Computed values

compound	space group	case	theory	result
ScInN2 (scandium indium nitride)	No. 166	-	GGA-PBEsol	mean electronic relative permittivity 9.351
BiNbSe4 (bismuth niobium selenide)	No. 187	(0001) plane strained biaxially by -1.2%	GGA-PBE	density of states within about 0.2 eV of the Fermi level 0.830 states/eV per atom
Zn3SSeTe	No. 156	-	GGA-PBE	energy of formation -0.62 eV/atom
SnGe2SiO8	No. 35	-	SevenNet-0+D3(BJ) (machine-learned potential)	volume 9.8 Å³/atom